LDA gives a sheet of VNbS4 (-1% uniaxial strain along a shortest lattice vector) (remark: doubtful) a strain energy per atom of 0.840 meV per atom and a uniaxial stress (tension positive) of -1.024 N/m.

PBE predicts that SnZnO3 in C2/m, monoclinic (uniaxial strain ε = +1.5% along [001]) has a strain energy per atom of 0.842 meV per atom and a uniaxial tensile stress (negative in compression) of 1.607 GPa.

PBEsol gives C in Fd-3m, cubic (+3.6% biaxial strain in (001), no Poisson relaxation) (remark: doubtful) a strain energy per atom of 46.36 meV per atom.

PBEsol predicts that rock-salt TlBr in Fm-3m (+2.4% uniaxial strain along [001], other dimensions held) has a strain energy per atom of 2.617 meV per atom and a uniaxial tensile stress (negative in compression) of 0.971 GPa.

MACE-MPA-0 (machine-learned potential) predicts that AlIn2As3 in P3m1, trigonal (-3.6% [11-20] uniaxial strain, lateral dimensions fixed) has a strain energy per atom of 11.23 meV per atom and a uniaxial tensile stress (negative in compression) of -3.772 GPa.

CHGNet 0.3.0 (machine-learned potential) predicts that Ta7Fe6 in R-3m (+1.6% biaxial strain in the (0001) plane, other dimensions held) has a strain energy per atom of 10.58 meV per atom and an avg. in-plane stress (+ = tension) of 6.909 GPa.

rev-vdW-DF2 gives SnGeSeTe in Pmn21 (-0.75% uniaxial strain along [100]) a strain energy per atom of 0.247 meV per atom and a uniaxial tensile stress (negative in compression) of -0.352 GPa.

PET-OMat-S+D3(BJ) (machine-learned potential) gives Al2NP in R3m (-1.2% biaxial strain in the (0001) plane) a strain energy per atom of 3.006 meV per atom and an avg. in-plane stress (+ = tension) of -2.680 GPa.

LDA predicts that InS in P-6m2 (-1.5% biaxial strain in the (0001) plane) has a strain energy per atom of 3.638 meV per atom and an avg. in-plane stress (+ = tension) of -1.595 GPa.

LDA gives TaTiHfN3 in P-3m1, trigonal (biaxially strained by -0.75% in the (0001) plane) (remark: doubtful) a strain energy per atom of 1.828 meV per atom.

r2SCAN+rVV10 gives HfTiS4 in P-3m1 (-1.2% uniaxial strain along [0001]) a strain energy per atom of 0.547 meV per atom and a uniaxial tensile stress (negative in compression) of -0.521 GPa.

PW91 predicts that delafossite InCuO2 (biaxially strained by +2.25% in the (11-20) plane) has a strain energy per atom of 10.48 meV per atom and an avg. in-plane stress (+ = tension) of 5.350 GPa.

PBE gives BiNbLi2O6 in R3, rhombohedral (biaxially strained by +2.4% in the (0001) plane) a strain energy per atom of 8.972 meV per atom and an avg. in-plane stress (+ = tension) of 5.091 GPa.

PBE predicts that Zn2SeS in P-4m2 (+1% biaxial strain in the (001) plane) has a strain energy per atom of 0.958 meV per atom and an avg. in-plane stress (+ = tension) of 0.777 GPa.

MACE-MPA-0 (machine-learned potential) gives NbTaLi2O6 in R-3, rhombohedral (+2.4% biaxial strain in (0001), no Poisson relaxation) a strain energy per atom of 11.92 meV per atom and an avg. in-plane stress (+ = tension) of 6.779 GPa.

vdW-DF-cx gives Ni3PtGe4 in Pm, monoclinic (biaxially strained by +4.5% in the (001) plane) (remark: doubtful: it includes the strain energy of another functional's geometry) a strain energy per atom of 40.72 meV per atom.

LDA predicts that Sn2GeSe6 in P-31m, trigonal (+2.4% biaxial strain in (0001), no Poisson relaxation) has a strain energy per atom of 12.60 meV per atom and an avg. in-plane stress (+ = tension) of 3.330 GPa.

MACE-MPA-0 (machine-learned potential) predicts that TiZrPb2O6 in Pmm2, orthorhombic ([100]–[001] shear strain: +1.12%) has a strain energy per atom of 0.092 meV per atom and a shear stress of 0.185 GPa.

MACE-MPA-0 (machine-learned potential) gives CoFeB in Fmmm, orthorhombic (+1.6% biaxial strain in (100), no Poisson relaxation) a strain energy per atom of 7.670 meV per atom and an avg. in-plane stress (+ = tension) of 8.376 GPa.

SevenNet-l3i5 (machine-learned potential) predicts that CoTa2 in I4/mcm, tetragonal (biaxially strained by -1% in the (001) plane) has a strain energy per atom of 2.697 meV per atom and an avg. in-plane stress (+ = tension) of -2.780 GPa.

PBE+D3(BJ) gives WNbS3Se in P3m1, trigonal (+2.4% biaxial strain in (0001), no Poisson relaxation) a strain energy per atom of 15.55 meV per atom and an avg. in-plane stress (+ = tension) of 5.548 GPa.

EAM (force field) gives MoW6Ta in P2/m, monoclinic (+2% biaxial strain in (001), no Poisson relaxation) a strain energy per atom of 25.32 meV per atom and an avg. in-plane stress (+ = tension) of 12.02 GPa.

GFN1-xTB (tight binding) gives a 2D sheet of MoW2S5Se (uniaxial Δa/a_0 = +1% at fixed transverse dimensions, with a the shortest lattice vector) a strain energy per atom of 0.968 meV per atom and a uniaxial stress (tension positive) of 1.008 N/m.

LDA gives SnHf3O8 in Amm2, orthorhombic (biaxially strained by +2.4% in the (001) plane) a strain energy per atom of 21.59 meV per atom and an avg. in-plane stress (+ = tension) of 13.38 GPa.